One impact of a neutral 8 eV He atom on pristine W(100) (incident along the normal, on a line that passes 1.45 Å from W at the top and 1.35 Å from W 1.5 Å below the top, slab at 0 K, at the moment of the greatest force on the projectile) was studied in PBEsol on r²SCAN geometries (remark: not checked against measurements; one trajectory, not a mean), where its relative potential energy (reference: substrate at rest, projectile far from the surface) equals 2.93 eV.

a single rhodium adatom on rhodium (111) with lead on a quarter of the top-layer lattice sites was studied in transition-state theory on RPBE with PBEsol's prefactor (remark: not checked against measurements; the added element's arrangement is assumed), where its jump rate per path along the easiest diffusion direction at 25 °C equals 420 s⁻¹, its jump rate per path along the easiest diffusion direction at 100 °C equals 31000 s⁻¹, its jump rate per path along the easiest diffusion direction at 250 °C equals 4.3e+06 s⁻¹ and its jump rate per path along the easiest diffusion direction at 400 °C equals 6.5e+07 s⁻¹.

MoH* dissociation to Mo* and H* on the Mo(321) surface was studied in rev-vdW-DF2 (remark: this method puts whole depositions too far uphill), where its ΔE_r (each adsorbed species calculated separately) equals -0.08 eV.

Within HSE06 hybrid DFT, an O atom (bonded to 3 Al at 1.78 to 1.97 Å; 2.4 Å from the defect's centre; 1.6 Å into the amorphous Al2O3 from the interface) at an O vacancy (charge 0; 0.3 Å into the amorphous Al2O3 from the interface) in a stack of ZrO2 on Al2O3 (both amorphous) (remark: one small model of the interface) is found to have a ground-state intrinsic atomic orbital charge q_IAO of O of -0.90 e.

HfO2 in the tetragonal P42/nmc phase with 3.12% gadolinium and 3.12% tantalum substitution on the cation sublattice (cell and ions relaxed to zero stress, single Hf30GdTaO64 SQS cell) was studied in r²SCAN+rVV10, where its unit-cell volume per cation site equals 33.19 Å³.

polar orthorhombic Hf0.5Zr0.5O2 (space group Pca2₁) (single-domain (101) epitaxial film at +3% in-plane biaxial strain, single Hf16Zr16O64 SQS, 1 ∥ long axis, 3 ∥ polarization defined relative to the fluorite phase) was studied in r²SCAN+rVV10, where its C33 (clamped-ion) equals 424 GPa.

Within r²SCAN with HSE06 band edges, a Ti_Ge center in α-germanium (at the chemical-potential limit giving the lowest formation energy, Δμ(Ti) = -1.34 eV, Δμ(Ge) = 0 eV (elemental references)) (remark: an unsure finite-size correction; not checked against measurements) is found to have a formation energy at the VBM for charge state +2 of 3.54 eV, a formation energy at the VBM for charge state 0 of 2.74 eV, a formation energy at the VBM for charge state -1 of 3.79 eV, a formation energy at the VBM for charge state -2 of 4.61 eV, a formation energy at the VBM for charge state -3 of 6.00 eV and a midgap formation energy of 2.74 eV.

A C_Si center in alpha-quartz silicon(IV) oxide (charge 0, C2 symmetry, local vibrational mode: the 2nd highest of 6, in a phonon gap) was studied in HSE06 at r²SCAN's lattice (remark: its lab check passed, but had no case like this), where its harmonic frequency equals 1052 cm⁻¹.

a C dangling bond (backed by three Si, a C adatom over a second-layer C) with added H near the interface of SiO2 on the polar faces of 4H-SiC (0.4 Å into a-SiO2 from interface 1, SiO2/4H-SiC(0001) (Si face)) was studied in HSE06 hybrid DFT (remark: one site in one model; one charge is only metastable; a lower structure may be missing; this method missed its lab check), where its E_t − E_v (+1/0), 4H-SiC equals -0.14 eV.

A B_Be center in wurtzite beryllium monoxide (lowest formation energy configuration for each q) was studied in HSE06 hybrid DFT (remark: not checked against measurements), where its ε(-1/-3) − E_VBM at ΔV/V = -1.5% (hydrostatic) equals 8.597 eV, its ε(-1/-3) − E_VBM at ΔV/V = +1.5% (hydrostatic) equals 8.290 eV, its thermodynamic transition level ε(-1/-3) relative to the valence band maximum under -2% biaxial strain in the (001) plane equals 8.714 eV, its thermodynamic transition level ε(-1/-3) relative to the valence band maximum under +2% biaxial strain in the (001) plane equals 8.027 eV, its defect level E(-1/-3) − E_v in the most stable orientation, uniaxially stressed along [100] to -1% strain equals 8.471 eV and its defect level E(-1/-3) − E_v in the most stable orientation, uniaxially stressed along [100] to +1% strain equals 8.341 eV.

the surface reaction TiF4(ads) + SiH3(ads) → TiF3(ads) + SiH3F(ads) on Si-terminated C54 TiSi2(111) was studied in optB88-vdW//rev-vdW-DF2 (remark: the same calculation in rev-vdW-DF2 missed its lab check; only an estimate, as no saddle converged), where its activation energy E_a (reference: reactants adsorbed separately) equals 0.44 eV.

Within LAK ΔSCF on r²SCAN geometries, an In atom (with a share of the trapped electrons; neighbours O at 2.23, 2.34, 2.36 and 2.60 Å; nearest metal In at 3.09 Å; 1.5 Å from the defect) at an O vacancy holding one H (charge -1; as H on metal; the missing O was bonded to 3 In; nearest metals In at 1.5 Å, In at 2.2 Å, Ga at 2.5 Å, In at 2.7 Å and In at 3.5 Å) in amorphous indium gallium zinc oxide with an atomic ratio of In:Ga:Zn = 3:1:2 (remark: not checked against measurements; a learned potential made the glass; it may ionize in a larger cell; metals trap two of the electrons, and in HSE06 such forms are almost never as stable as charge +1; includes a lasting rearrangement of the glass; without the cell's charged background, about 0.2 eV higher per unit of positive charge) is found to have an In 3d XPS binding energy shift vs. the mean over In atoms in the defect-free film of -0.26 eV.